Calculated properties

hexagonal 2H-MoS₂ (P63/mmc) with Mo sites 4.17% occupied by W (7.7×10²⁰ dopants/cm³), periodically doped bulk layered solid, neutral dopants, cell held at the pristine r2SCAN+rVV10 size and shape, no spin-orbit interaction / r2SCAN on r2SCAN+rVV10 geometries (remark: not checked against measurements) / electron–dopant scattering potential (rms matrix element × cell volume) for states 1.32 Å⁻¹ apart and 0.00 eV from the band edge 21 eV Å³
Zn2SnO4 (P4122) with In on 6.25% of the Zn sites (1.5×10²¹ cm⁻³), periodic array of neutral dopants, site beside 6 O, at the undoped r2SCAN lattice, site symmetry 2, no spin-orbit coupling / r2SCAN meta-GGA (remark: not checked against measurements; another form is close in energy, and other methods may prefer it) / electron–dopant scattering potential (rms matrix element × cell volume) for states 0.81 Å⁻¹ apart and 1.69 eV from the band edge 35 eV Å³
rutile GeO2 (P42/mnm) with Cl on 3.12% of the O sites (2.2×10²¹ cm⁻³), periodic array of neutral dopants, at the undoped r2SCAN lattice, no spin-orbit coupling / TASK on r2SCAN geometries (remark: not checked against measurements) / electron–dopant scattering potential (rms matrix element × cell volume) for states 0.90 Å⁻¹ apart and 1.89 eV from the band edge 59 eV Å³
InGaZnO₄:Ge (R3m) at a doping concentration of 4.9×10²⁰ cm⁻³ (4% of Ga replaced), crystalline, Ga and Zn in distinct layers, ordered neutral dopants, lattice constants fixed at pristine r2SCAN values, SOC neglected / LAK on r2SCAN geometries (remark: not checked against measurements) / electron–dopant scattering potential (rms matrix element × cell volume) for states 0.50 Å⁻¹ apart and 0.80 eV from the band edge 99 eV Å³
bulk AlAs (F-43m) in which 3.12% of the arsenic sites are occupied by selenium (impurity density 6.8×10²⁰ cm⁻³), non-SOC calculation, ordered array of neutral impurities, host at its undoped r2SCAN lattice constants / HSE06 on r2SCAN geometries (remark: not checked against measurements) / electron–dopant scattering potential (rms matrix element × cell volume) for states 1.11 Å⁻¹ apart and 0.00 eV from the band edge 73 eV Å³
O-doped Si₃Ge (P-4m2, 6.25% of Ge sites substituted, 7.5×10²⁰ cm⁻³), ordered alloy, periodic array of neutral dopants, at the undoped r2SCAN lattice, site symmetry mm2, no spin-orbit coupling / TASK on r2SCAN geometries (remark: not checked against measurements) / electron–dopant scattering potential (rms matrix element × cell volume) for states 0.57 Å⁻¹ apart and 0.21 eV from the band edge 2 eV Å³
R-3c α-Ga₂O₃ with 1.56% Mo_Ga (Mo concentration 6.5×10²⁰ cm⁻³), non-SOC calculation, ordered array of neutral impurities, host at its undoped r2SCAN lattice constants / r2SCAN meta-GGA (remark: not checked against measurements) / electron–dopant scattering potential (rms matrix element × cell volume) for states 0.59 Å⁻¹ apart and 1.04 eV from the band edge 33 eV Å³
P63mc AlN containing 1.3×10²¹ cm⁻³ of Tl_Al substitutional defects (2.78% of Al sites), non-SOC calculation, ordered array of neutral impurities, host at its undoped r2SCAN lattice constants / HSE06 on r2SCAN geometries (remark: not checked against measurements) / electron–dopant scattering potential (rms matrix element × cell volume) for states 0.63 Å⁻¹ apart and 0.80 eV from the band edge 48 eV Å³
InN (P63mc) with Ge on 1.39% of the In sites (4.5×10²⁰ cm⁻³), periodic array of neutral dopants, at the undoped r2SCAN lattice, no spin-orbit coupling / LAK on r2SCAN geometries (remark: not checked against measurements) / electron–dopant scattering potential (rms matrix element × cell volume) for states 0.37 Å⁻¹ apart and 0.90 eV from the band edge 33 eV Å³
bulk ZnSe (F-43m) in which 3.12% of the selenium sites are occupied by chlorine (impurity density 6.9×10²⁰ cm⁻³), non-SOC calculation, ordered array of neutral impurities, host at its undoped r2SCAN lattice constants / HSE06 on r2SCAN geometries (remark: not checked against measurements) / electron–dopant scattering potential (rms matrix element × cell volume) for states 0.55 Å⁻¹ apart and 1.38 eV from the band edge 31 eV Å³
beta-Ga₂O₃ (C2/m) containing 1.6×10²¹ selenium atoms per cubic centimeter in place of 4.17% of its gallium atoms, ordered neutral dopants, site CN = 4 (O neighbors), undoped-host lattice (r2SCAN), site sym. m, w/o SOC / HSE06 on r2SCAN geometries (remark: not checked against measurements; another form is close in energy, and other methods may prefer it) / electron–dopant scattering potential (rms matrix element × cell volume) for states 0.67 Å⁻¹ apart and 1.21 eV from the band edge 62 eV Å³